DFT-LDA predicts that Rb2Cu2Mn2Te3S (space group C2, No. 5) (remark: not the ground state; doubtful: it includes the strain energy of another functional's geometry) has a mixing energy relative to RbCuMnTe2 and RbCuMnS2 in the I-4m2 structure of 17.85 meV atom⁻¹.